When monoclinic Be2Si2PAs3 in C2, no. 5 is calculated with GGA-PBEsol, the formation energy is -0.25 eV atom⁻¹.
In the lab, ZnGeAs2 (I-42d) shows a formation enthalpy of -73.2 kJ/mol. When chalcopyrite ZnGeAs2 is calculated with WC (remark: doubtful: it includes the strain energy of another functional's geometry), the formation energy is -0.13 eV atom⁻¹.
When hexagonal Sr2PtCuAs2 in P-6m2, no. 187 is calculated with r²SCAN, the formation energy is -1.06 eV atom⁻¹.
When tetragonal Cs4TlI5 in I4, no. 79 is calculated with PET-OMat-S (machine-learned potential), the formation energy is -1.49 eV atom⁻¹.
We ran GGA-PBEsol on rhombohedral CdIn2PbO6 in R-3, no. 148 and found that its formation energy is -1.24 eV atom⁻¹.
When tetragonal Cs2MgSnTe4 in I-42m, no. 121 is calculated with DFT-LDA (remark: doubtful: it includes the strain energy of another functional's geometry), the formation energy is -0.75 eV atom⁻¹.
When tetragonal Pt2PdCu3 in P4/mmm, no. 123 is calculated with GGA-PBEsol, the formation energy is -0.11 eV atom⁻¹.
When rhombohedral Ga5PAs2Sb2 in R3m, no. 160 is calculated with r2SCAN+D4, the formation energy is -0.31 eV atom⁻¹.
When orthorhombic Pt5GeSi3 in Amm2, no. 38 is calculated with GGA-PBEsol, the formation energy is -0.36 eV atom⁻¹.
When monoclinic NaSbS in P21/m, no. 11 is calculated with rSCAN (remark: doubtful: it includes the strain energy of another functional's geometry), the formation energy is -0.74 eV atom⁻¹.
When tetragonal Mg4Cl3FAt4 in I-42m, no. 121 is calculated with r2SCAN+D3(BJ), the formation energy is -1.61 eV atom⁻¹.
We ran PET-OMat-S (machine-learned potential) on W4MoC5 in P-6m2 and found that its formation energy is -0.18 eV atom⁻¹.
We ran PET-OMAD-S (machine-learned potential) on tetragonal Zn2ScPd3 in P4/mmm, no. 123 and found that its formation energy is -0.69 eV atom⁻¹.
We ran WC on monoclinic Sr2Lu2Cu2Se3S3 in Cm, no. 8 (remark: doubtful: it includes the strain energy of another functional's geometry) and found that its formation energy is -1.70 eV atom⁻¹.
When Y2Cu2Te in P-6m2 is calculated with GGA-PBEsol, the formation energy is -0.71 eV atom⁻¹.
We ran GGA-PBEsol on MgCdZnTeSe2 in C2 and found that its formation energy is -0.70 eV atom⁻¹.
When tetragonal ordered In0.75Ga0.25Bi in P-4m2, no. 115 is calculated with PET-OMAD-S (machine-learned potential), the formation energy is 0.06 eV atom⁻¹.
We ran GGA-PBEsol on tetragonal RbKNa2Se2 in P4mm, no. 99 and found that its formation energy is -1.08 eV atom⁻¹.
We ran PET-OMat-S (machine-learned potential) on orthorhombic Rb2CuBi in Cmcm, no. 63 and found that its formation energy is -0.19 eV atom⁻¹.
We ran DFT-LDA on hexagonal ScInS2 in P63/mmc, no. 194 and found that its formation energy is -1.51 eV atom⁻¹.
When V4Ru6ZnIn in I4/mmm is calculated with r2SCAN+rVV10, the formation energy is -0.33 eV atom⁻¹.
We ran GGA-PBEsol on monoclinic LuNbS4 in C2/c, no. 15 and found that its formation energy is -1.32 eV atom⁻¹.
We ran HSE on monoclinic Ca2HfZrAs4 in P2/m, no. 10 and found that its formation energy is -1.33 eV atom⁻¹.
We ran HSE on monoclinic Ag2Sb in C2/c, no. 15 (remark: doubtful: it includes the strain energy of another functional's geometry) and found that its formation energy is 0.08 eV atom⁻¹.